C16H13AuCl4N2 [Pc, #7]
functional: r²SCAN+rVV10
occupation n_2p per C atom: 2.8
centre of gravity of the occupied C 2p states with respect to the top of the valence band: -4.68 eV
occupation n_3p per Cl atom: 5.4
centre of gravity of the occupied Cl 3p states with respect to the top of the valence band: -1.60 eV

Sr5CaO6 [C2/m, #12]
functional: r²SCAN
occupation n_2p per O atom: 5.4
centre of gravity of the occupied O 2p states with respect to the top of the valence band: -0.80 eV

Lu2MnSe4 spinel
functional: r²SCAN+rVV10 shifted to the HSE06 gap
n(0): 2.51
ε∞: 6.30
real part of the complex refractive index at 589 nm: 2.70
direct absorption onset at α = 1 μm⁻¹: 3.11 eV
calculated absorption onset relative to the band gap: 0.98 eV
direct absorption onset at α = 10 μm⁻¹: 3.48 eV

CuNb2Se4 [P3m1]
functional: r²SCAN+rVV10
interband part of Im ε(ω) at a photon energy of 0.5 eV: 2.0
interband part of Im ε(ω) at a photon energy of 0.75 eV: 8.0
interband part of Im ε(ω) at a photon energy of 1 eV: 1.7
interband part of Im ε(ω) at a photon energy of 1.25 eV: 0.46
interband part of Im ε(ω) at a photon energy of 1.5 eV: 1.5
interband part of Im ε(ω) at a photon energy of 2 eV: 6.9

ordered Na0.375Li0.625Cl [R-3m, #166]
functional: r²SCAN
ΔE_hull: 18 meV per atom
cohesion energy: 3.41 eV/atom
density ρ: 2.15 g/cm3

DyUSe4 [C2/m, #12]
functional: r²SCAN+rVV10
net moment of the non-4f electrons: 0.00 μB per formula unit

ScHfBi [I4/mmm]
functional: r²SCAN
11 component of the elastic stiffness tensor in Voigt notation: 114 GPa
12 component of the elastic stiffness tensor in Voigt notation: 70.8 GPa
13 component of the elastic stiffness tensor in Voigt notation: 60.7 GPa
33 component of the elastic stiffness tensor in Voigt notation: 153 GPa
44 component of the elastic stiffness tensor in Voigt notation: 35.3 GPa
66 component of the elastic stiffness tensor in Voigt notation: 62.4 GPa

Zr3VF15 [R-3c, #167]
functional: r²SCAN+U
ΔEf: -3.88 eV/atom